Task: estimate the DFT-r2SCAN result for As at the Σ17 (530)[001] symmetric tilt boundary in bcc Mo (replacing Mo at the most open boundary site, coverage of one solute atom per 0.87 nm²) (remark: this method missed its lab check).
Answer: E_seg relative to a substitutional site in bulk Mo (negative if bound) -0.71 eV